formula; symmetry; system; functional; remark; result
amorphous InGaZnO_x (In/Ga/Zn molar ratio 1/3/6); -; "O atom (neighbours Ga at 1.81 Å (which has 3 O), Ga at 1.83 Å (3 O), Zn at 2.04 Å (4 O); 2.63 Å from the defect) at an O vacancy holding one H (charge 0; as H on metal; the missing O was bonded to 1 Ga and 3 Zn; nearest metals Ga at 1.8 Å, Zn at 1.9 Å, Zn at 2.2 Å, Zn at 2.7 Å and Zn at 3.3 Å)"; r2SCAN meta-GGA; "a learned potential made the glass; this form is never the stable one in HSE06"; "l = 0 component of the spin population in the atom's PAW augmentation sphere 0.004 electrons; l = 1 projected spin population in the atom's PAW augmentation sphere 0.056 electrons"
wurtzite ZnO; -; Mn incorporated on the Zn sublattice, charge +1, spin 2, about Cs symmetry, nucleus: Zn with 4 O at 1.95 to 2.02 Å, 3.26 Å from the atom with the most spin, mean of 2 alike; DD-PBE0 on HSE06 geometries; the isotropic part lacks core polarization; "a_iso(⁶⁷Zn) 1.76 MHz; Zn-67 anisotropic HFCC A_dip (A∥ = A_iso + 2A_dip) 0.20 MHz"
gaseous GeH2I2; -; name: diiodogermane; ωB97X-D3(BJ); -; "net Hirshfeld charge on the Ge atom 0.26 e; net charge on each H atom from Hirshfeld population analysis -0.04 e; net charge on each I atom from Hirshfeld population analysis -0.09 e"
oxidative attack of HO2⁻ on the Si–Si bond of the SiH2(OH)–SiH2OH cluster model of Si in water; -; 3 further explicit waters, etchant at 1 mol/L, multistep oxidation; ωB97M-V/SMD//B3LYP-D4; this method missed its lab check; "gas-phase electronic contribution to the activation free energy at 25 °C 58.0 kJ/mol; continuum solvation contribution to the Gibbs energy of activation at 25 °C -28.8 kJ/mol; zero-point component ΔE_ZPE of the Gibbs activation energy at 25 °C -2.4 kJ/mol; ΔH_therm contribution to ΔG‡(25 °C) -2.1 kJ/mol; ΔG‡ − ΔH‡ at 25 °C (entropic term, −TΔS‡) 7.5 kJ/mol"
wurtzite AlN; P63mc, no. 186; Ni incorporated on the Al sublattice, neutral, 3 unpaired electrons, 1e20 defects/cm³, averaged over directions; r2SCAN + T-matrix and Boltzmann transport; "this method missed its lab check; leaves out scattering by the defect's spin or reorientation"; "relative lowering of the 300 K lattice thermal conductivity 46 %; thermal resistivity increment ΔW (300 K) 2.5 m K/kW"
third transition state in the aqueous cleavage of the Si-O bond of Si(CH3)(OH)2-OSiH3 (a cluster model of a low-k organosilicate) by HF with HCl; -; "3 further explicit waters, etchant at 1 mol/L, its parts already together, associative path; at this point: Si-O breaks and H transfer"; ωB97M-V/SMD//B3LYP-D4; -; "Si-O Wiberg bond order (bond to the leaving group) 0.27; IAO charge on the central Si atom 1.85 e; IAO atomic charge on the departing O atom -0.85 e"
alpha-Al2O3; R-3c, no. 167; Mg-vacancy pair (Mg_Al–v_O), charge -1; r2SCAN meta-GGA; such values missed their lab check; "defect-induced change in the 1s binding energy of one oxygen atom 2.2 Å from the center of the defect (initial-state model, relative to the perfect crystal) -0.79 eV; defect-induced change in the 1s binding energy of one oxygen atom 2.3 Å from the center of the defect (initial-state model, relative to the perfect crystal) -0.88 eV; average change in oxygen 1s binding energy from its perfect-crystal value for 2 atoms 2.4 Å from the defect center (initial-state approximation) -0.98 eV; defect-induced change in the 1s binding energy of one oxygen atom 2.7 Å from the center of the defect (initial-state model, relative to the perfect crystal) -0.21 eV; O 1s binding energy shift from the defect-free crystal in the initial-state approximation, for one atom 2.9 Å from the defect centre (lower value of 2 site types at this distance) -0.36 eV; O 1s BE shift vs. defect-free bulk in the initial-state approximation (single atom 2.9 Å from the defect centre, higher-valued of 2 environments at this distance) -0.30 eV"
SiH3SiH surface species on ScSi(010) with Sc and Si in the topmost layer (axis lengths c < a < b); -; -; rev-vdW-DF2; -; "minimum Si-Si bond length between adsorbate and surface 2.43 Å; closest Si(ads)–Sc(surf) contact 2.71 Å; closest H(ads)–Sc(surf) contact 1.99 Å; maximum Si-H bond length within the adsorbate 1.71 Å; length of the Si–Si bond in the adsorbed state 2.37 Å"
diamond-cubic Ge; -; vacancy-H pair (v_Ge–H_i), at the measured lattice, charge -3, atom: Ge with 1 H at 1.54 Å and 3 Ge at 2.43 to 2.44 Å, 1.5 Å from the defect; r2SCAN meta-GGA; -; "ground-state partial charge on germanium from Bader analysis 0.25 e; change in Ge Bader charge relative to the perfect crystal 0.25 e"
(110) face of bare molybdenum; -; ordered monolayer of the alcohol C12H26O (R-OH → RO* + ½ H2, R = dodecyl), 3.58 molecules per nm², 1 per cell; rev-vdW-DF2; not checked against measurements; "average reaction energy per adsorbate (uncoated surface and gas as reference, negative = favourable) -2.66 eV; SAM formation energy per area vs the unfunctionalized surface and gas-phase precursor (favorable when negative) -9.5 eV/nm²; work function of the unfunctionalized surface 4.86 eV"
F⁺ fragment ion production via e⁻ + GaF3 → GaF2 + F⁺ + 2e⁻ in the gas phase; -; -; PBE0-D3(BJ)//ωB97X-D3(BJ); not checked against measurements; thermochemical threshold at 0 K 22.38 eV
gaseous Nb(NMe2)3; -; name: tris(dimethylamido)niobium; ωB97M-V//ωB97X-D3(BJ); -; singlet–triplet electronic energy gap (E_S − E_T) 0.15 eV